DFT results

1. initially clean MgO(100) in which O is replaced by 2 F, 5.7 per square nanometre, recoil ejection of F from the surface, kick along the outward normal to the F atom, which has 3 F-Mg bonds to the surface and is outermost, 1.41 nm² cell at 0 K, one trajectory after a recoil of 10.26 eV: r2SCAN molecular dynamics (remark: the fragment may still share charge with the slab where its flight was stopped) magnetic moment within the F's atomic spheres (at 5.31 fs) 0.00 μB, magnetic moment within the F's atomic spheres (at 10.78 fs) 0.00 μB, magnetic moment within the F's atomic spheres (at 15.6 fs) 0.00 μB, magnetic moment within the F's atomic spheres (at 21.82 fs) 0.00 μB, magnetic moment within the F's atomic spheres (at 28.63 fs) 0.00 μB, magnetic moment within the F's atomic spheres (at 34.81 fs) 0.00 μB
2. hexagonal La2O3, scandium replacing lanthanum (Sc_La), charge -1, spin 1/2, about Cs symmetry: PBEsol on HSE06 geometries (remark: the cell is far too small for this state) net spin on all the La atoms 0.55 electrons, net spin on all the O atoms 0.43 electrons, net spin on all the Sc atoms 0.01 electrons